Simulation summary

We ran MACE-MPA-0 (machine-learned potential) on Zr3TiO (Pm-3m) and found that its bulk modulus B0 is 124 GPa.
When PuGe2 (P6/mmm) is calculated with PBEsol (remark: not the ground state), the bulk modulus B0 is 76 GPa.
We ran PET-OMat-S (machine-learned potential) on Ba6Zn2GaIn3 (Immm) and found that its bulk modulus B0 is 23 GPa.
When Sc3Ni2Zn (P4/mmm) is calculated with PET-OMat-S (machine-learned potential), the bulk modulus B0 is 91 GPa.
When MgCdMn4S2Se4 (P1) is calculated with MACE-MPA-0 (machine-learned potential) (remark: not the ground state), the bulk modulus B0 is 44 GPa.
We ran PET-OMat-S (machine-learned potential) on Rh7Au (Fm-3m) and found that its bulk modulus B0 is 216 GPa.
We ran MACE-MPA-0 (machine-learned potential) on Ba2Sc2O5 (P4/mmm) and found that its bulk modulus B0 is 106 GPa.
When ScSCl (R3m) is calculated with HSE06+D3, the bulk modulus B0 is 18 GPa.
When Rh2MnIn (P4/mmm) is calculated with PET-OMat-S (machine-learned potential), the bulk modulus B0 is 153 GPa.
When Ta5W4Mo (P4/mmm) is calculated with EAM (force field), the bulk modulus B0 is 237 GPa.
When Mn6FeGaC2 (Fm-3m) is calculated with MACE-MPA-0 (machine-learned potential), the bulk modulus B0 is 130 GPa.
We ran PET-OMat-S (machine-learned potential) on In2BiSe (Fd-3m) and found that its bulk modulus B0 is 42 GPa.
We ran PBEsol on Ba3SnTe4 (Pmm2) and found that its bulk modulus B0 is 31 GPa.
We ran PBEsol on CaLaAg (I4mm) (cell parameters taken from CaLaZn) and found that its bulk modulus B0 is 37 GPa.
We ran PET-OMat-S (machine-learned potential) on CoAu7 (Fm-3m) (remark: not the ground state) and found that its bulk modulus B0 is 136 GPa.
When Mn5FeCo4 (P4/mmm) is calculated with PBEsol, the bulk modulus B0 is 231 GPa.